First-principles data

| Compound | Space group | Functional | Reflectance at a wavelength of 450 nm [%] | Reflectance at a wavelength of 550 nm [%] | Reflectance at a wavelength of 633 nm [%] | Reflectance at a wavelength of 650 nm [%] |
|---|---|---|---|---|---|---|
| CaHfIr2 | P4/mmm | r²SCAN | 36 | 50 | 59 | 60 |